Computed values

Task: estimate the LAK on r2SCAN geometries result for an O atom (bonded to 1 In and 2 Ga; 3.37 Å from the defect) at an O vacancy holding one H (charge +1; as H on metal; the missing O was bonded to 1 In and 2 Ga; nearest metals Ga at 1.8 Å, In at 2.2 Å, Ga at 2.5 Å, Ga at 3.4 Å and Ga at 3.8 Å) in amorphous In-Ga-Zn oxide (In:Ga:Zn = 2:3:1) (remark: such values missed their lab check; a learned potential made the glass).
Answer: quadrupole coupling C_Q of ¹⁷O 5.76 MHz

Task: estimate the LAK on r2SCAN geometries result for an O atom (bonded to 2 In and 2 Zn; 3.57 Å from the defect) at an O vacancy (charge +2; the missing O was bonded to 5 Zn; nearest metals Zn at 2.0 Å, Zn at 2.1 Å, Zn at 2.1 Å, Zn at 2.5 Å and Zn at 2.5 Å) in amorphous In-Zn oxide (In:Zn = 1:2) (remark: such values missed their lab check; a learned potential made the glass; includes a lasting rearrangement of the glass).
Answer: quadrupole coupling C_Q of ¹⁷O 3.40 MHz

Q: What does HSE06 on r2SCAN geometries give for an O atom (bonded to 1 Ga and 3 Zn; 2.89 Å from the defect) at interstitial H (charge -1; as H on metal; nearest metals Zn at 1.6 Å, Zn at 1.7 Å, Zn at 2.5 Å, Zn at 3.0 Å and Ga at 3.0 Å) in gallium zinc oxide (amorphous, 1 Ga per 5 Zn) (remark: such values missed their lab check; a learned potential made the glass; usually not the lowest form at this charge; includes a lasting rearrangement of the glass)?
A: The quadrupole coupling C_Q of ¹⁷O is 3.83 MHz.

Task: estimate the r2SCAN result for an O atom (bonded to 3 Ga; 3.09 Å from the defect) at an O vacancy (charge 0; the missing O was bonded to 3 Ga; nearest metals Ga at 1.5 Å, Ga at 1.7 Å, Ga at 2.9 Å, Ga at 3.0 Å and Zn at 3.5 Å) in gallium zinc oxide (amorphous, 5 Ga per 1 Zn) (remark: such values missed their lab check; a learned potential made the glass).
Answer: quadrupole coupling C_Q of ¹⁷O 4.85 MHz and field-gradient asymmetry η 0.49

Task: estimate the LAK on r2SCAN geometries result for an O atom (bonded to 1 In and 2 Ga; 2.84 Å from the defect) at an O vacancy (charge 0; the missing O was bonded to 2 Ga and 1 Zn; nearest metals Ga at 1.6 Å, Ga at 1.9 Å, Zn at 2.6 Å, Ga at 3.0 Å and Ga at 3.1 Å) in amorphous In-Ga-Zn oxide (In:Ga:Zn = 1:2:1) (remark: such values missed their lab check; a learned potential made the glass).
Answer: quadrupole coupling C_Q of ¹⁷O 5.45 MHz

Q: What does HSE06 on r2SCAN geometries give for an O atom (bonded to 1 In and 3 Zn; 3.65 Å from the defect) at interstitial H (charge -1; as H on metal; nearest metals Zn at 1.7 Å, In at 1.8 Å, Zn at 2.7 Å, Zn at 2.8 Å and Zn at 3.0 Å) in amorphous In-Ga-Zn oxide (In:Ga:Zn = 2:1:3) (remark: such values missed their lab check; a learned potential made the glass; usually not the lowest form at this charge; includes a lasting rearrangement of the glass)?
A: The quadrupole coupling C_Q of ¹⁷O is 1.69 MHz.

Task: estimate the HSE06 on r2SCAN geometries result for an O atom (bonded to 2 In and 1 Ga; 2.59 Å from the defect) at interstitial H (charge -1; as H on metal; nearest metals In at 1.8 Å, In at 2.2 Å, Ga at 3.0 Å, Zn at 3.6 Å and In at 3.7 Å) in amorphous In-Ga-Zn-O (In:Ga:Zn = 3:2:1) (remark: such values missed their lab check; a learned potential made the glass; usually not the lowest form at this charge; includes a lasting rearrangement of the glass).
Answer: quadrupole coupling C_Q of ¹⁷O 6.04 MHz

Q: What does LAK on r2SCAN geometries give for an O atom (bonded to 1 Ga and 3 Zn; 3.59 Å from the defect) at interstitial H (charge -1; as H on metal; nearest metals Ga at 1.5 Å, Ga at 2.6 Å, Zn at 2.9 Å, Zn at 3.0 Å and Ga at 3.1 Å) in gallium zinc oxide (amorphous, 1 Ga per 2 Zn) (remark: such values missed their lab check; a learned potential made the glass; usually not the lowest form at this charge; includes a lasting rearrangement of the glass)?
A: The quadrupole coupling C_Q of ¹⁷O is -2.44 MHz.

Q: What does r2SCAN give for an O atom (bonded to 3 Ga; 3.19 Å from the defect) (the higher in coupling of 2 such) at interstitial H (charge -1; as a hydroxyl; nearest metals Ga at 2.4 Å, Ga at 2.5 Å, Ga at 2.6 Å, Ga at 2.6 Å and Ga at 2.9 Å) in am-Ga2O3 (remark: such values missed their lab check; a learned potential made the glass; metals trap two of the electrons; includes a lasting rearrangement of the glass)?
A: The quadrupole coupling C_Q of ¹⁷O is 3.89 MHz and the field-gradient asymmetry η is 0.54.

Q: What does HSE06 on r2SCAN geometries give for an O atom (bonded to 4 Ga; 2.92 Å from the defect) at an O vacancy holding two H (charge +2; as one H on metal and a hydroxyl; the missing O was bonded to 2 Ga and 1 Zn; nearest metals Ga at 1.8 Å, Ga at 1.9 Å, Zn at 3.2 Å, Ga at 3.4 Å and Ga at 3.5 Å) in gallium zinc oxide (amorphous, 2 Ga per 1 Zn) (remark: such values missed their lab check; a learned potential made the glass)?
A: The quadrupole coupling C_Q of ¹⁷O is -1.64 MHz.

Task: estimate the LAK on r2SCAN geometries result for an O atom (bonded to 3 Ga; 3.86 Å from the defect) at interstitial H (charge +1; as a hydroxyl; nearest metals Ga at 2.5 Å, In at 2.6 Å, Ga at 2.6 Å, Ga at 2.7 Å and In at 2.8 Å) in indium gallium oxide (amorphous, 1 In per 5 Ga) (remark: such values missed their lab check; a learned potential made the glass).
Answer: quadrupole coupling C_Q of ¹⁷O 5.70 MHz

Q: What does HSE06 on r2SCAN geometries give for an O atom (bonded to 1 In and 2 Ga; 2.48 Å from the defect) at interstitial H (charge -1; as H on metal; nearest metals Ga at 1.6 Å, Ga at 1.8 Å, Ga at 2.9 Å, Ga at 3.1 Å and In at 3.2 Å) in indium gallium oxide (amorphous, 1 In per 2 Ga) (remark: such values missed their lab check; a learned potential made the glass; usually not the lowest form at this charge; includes a lasting rearrangement of the glass)?
A: The quadrupole coupling C_Q of ¹⁷O is 5.21 MHz.